First-principles data

We ran DFT-r2SCAN on VMnP (space group Pnma) and found that its mean spins with what they induce (Mn) is 2 μB.